C1 Ge1 Si1 (No. 46); PET-OMAD-S (machine-learned potential); average volume per atom 13.5 Å³ per atom
Cd1 Hg3 S2 Te3 Zn1 (No. 6), (001)-plane biaxial strain: +1%; r²SCANh; computed lowest direct bandgap 0.220 eV